RPBE//rev-vdW-DF2 predicts that the reaction Ru(C2H5)Cp(CO)2* → Ru(C2H5)Cp(CO)* + CO* on Ru(0001) precovered with 5.0 C2H5 per nm² (surface cell area 1.59 nm²) (remark: the layer rearranges into a higher form than its reference, and a lower one may exist; the search may have missed a lower arrangement of the layer) has a TS energy vs. gas-phase reactant of 3.23 eV. rev-vdW-DF2 gives the reaction MoCl5* → MoCl4* + Cl* on Mo(110) precovered with 5.3 NH per nm² (1.12 nm² cell) (remark: this method missed its lab check on clean surfaces' barriers; the layer rearranges into a higher form than its reference, and a lower one may exist; further bonds break past the saddle) a TS energy vs. gas-phase reactant of -5.91 eV.